Computed values

Ti2AuN (P4/nmm) was studied in r2SCAN (remark: the magnetic order is undecided), where its largest site-resolved magnetic moment equals 0.27 μ_B, its magnetization equals 0.09 T, its abs((N_↑ − N_↓)/(N_↑ + N_↓)) at EF equals 2 % and its magnetic energy difference ΔE = E_other − EFM (lowest-energy other order) equals 1 meV per magnetic atom.

Zr₁₀IrVO₂₄ (P1) was studied in r²SCAN+U, where its largest site-resolved magnetic moment equals 0.86 μ_B, its magnetization equals 0.00 T and its magnetic energy difference ΔE = E_other − EFM (lowest-energy other order) equals -5 meV per magnetic atom.

Within r²SCAN+U, CuTa₂O₆ (Immm) is found to have a largest site-resolved magnetic moment of 0.70 μ_B, a magnetization of 0.00 T and a magnetic energy difference ΔE = E_other − EFM (lowest-energy other order) of -5 meV per magnetic atom.

Within r2SCAN, GdGe₃₉AsTe₇Se₃₂ (P1) (remark: the magnetic order is undecided) is found to have a largest site-resolved magnetic moment of 7.00 μ_B, a magnetization of 0.04 T and a magnetic energy difference ΔE = E_other − EFM (lowest-energy other order) of 0.0 meV per magnetic atom.

Within r2SCAN, NaCo₃GeO₈ (R-3m) (remark: the magnetic order is undecided) is found to have a largest site-resolved magnetic moment of 0.53 μ_B, a magnetization of 0.15 T, an abs((N_↑ − N_↓)/(N_↑ + N_↓)) at EF of 100 % and a magnetic energy difference ΔE = E_other − EFM (lowest-energy other order) of 0.0 meV per magnetic atom.

Within r2SCAN, ScTiSb (P4/nmm) is found to have a largest site-resolved magnetic moment of 0.67 μ_B, a magnetization of 0.00 T, an abs((N_↑ − N_↓)/(N_↑ + N_↓)) at EF of 0.00 % and a magnetic energy difference ΔE = E_other − EFM (lowest-energy other order) of -17 meV per magnetic atom.

Within r2SCAN, Ca₂UN₃ (C2/m) is found to have a largest site-resolved magnetic moment of 0.93 μ_B, a magnetization of 0.00 T and a magnetic energy difference ΔE = E_other − EFM (lowest-energy other order) of -18 meV per magnetic atom.

Within r2SCAN, Ba38O39 (I4/m) (remark: the magnetic order is undecided) is found to have a largest site-resolved magnetic moment of 0.23 μ_B, a magnetization of 0.01 T, an abs((N_↑ − N_↓)/(N_↑ + N_↓)) at EF of 27 % and a magnetic energy difference ΔE = E_other − EFM (lowest-energy other order) of 0.0 meV per magnetic atom.

Within r2SCAN, InV₆Se₈ (P-3) is found to have a largest site-resolved magnetic moment of 2.01 μ_B, a magnetization of 0.00 T and a magnetic energy difference ΔE = E_other − EFM (lowest-energy other order) of -100 meV per magnetic atom.

Within r2SCAN, TiTa₆V₁₂WS₃₈ (P1) (remark: the magnetic order is undecided) is found to have a largest site-resolved magnetic moment of 1.73 μ_B, a magnetization of 0.14 T and a magnetic energy difference ΔE = E_other − EFM (lowest-energy other order) of -2 meV per magnetic atom.

Within r²SCAN+U, Sc4V3SiO16 (C222) (remark: the magnetic order is undecided) is found to have a largest site-resolved magnetic moment of 0.16 μ_B, a magnetization of 0.04 T, an abs((N_↑ − N_↓)/(N_↑ + N_↓)) at EF of 84 % and a magnetic energy difference ΔE = E_other − EFM (lowest-energy other order) of 1 meV per magnetic atom.

Cr₂N (Pbcn) was studied in r2SCAN, where its largest site-resolved magnetic moment equals 2.09 μ_B, its magnetization equals 0.00 T, its abs((N_↑ − N_↓)/(N_↑ + N_↓)) at EF equals 0.00 % and its magnetic energy difference ΔE = E_other − EFM (lowest-energy other order) equals -267 meV per magnetic atom.